Simulation summary

underdense amorphous InGaZnO<sub>4</sub> of density 5.53 g/cm³, O atom (neighbours Ga at 1.85 Å (which has 4 O), Ga at 1.88 Å (4 O), Zn at 2.05 Å (5 O); 2.61 Å from the defect) at interstitial H (charge -1; as H on metal; nearest metals Ga at 1.7 Å, Ga at 2.0 Å, Zn at 2.9 Å, Ga at 2.9 Å and Ga at 3.4 Å); LAK ΔSCF on r2SCAN geometries (remark: not checked against measurements; a learned potential made the glass; usually not the lowest form at this charge; includes a lasting rearrangement of the glass; without the cell's charged background, about 0.2 eV higher per unit of positive charge); core-level O 1s binding-energy shift (relative to its element's mean in the defect-free film): -0.07 eV